{"formula": "La2Rh3Zn", "sg": "R-3m", "case": "neutral Zn_Rh, 24-atom supercell", "xc": "HSE03", "N(E) within ~0.4 eV of EF [states/eV per atom]": 0.370}
{"formula": "WAl12", "sg": "Im-3", "xc": "r²SCAN+SOC", "remark": "doubtful", "N(E) within ~0.4 eV of EF [states/eV per atom]": 0.303}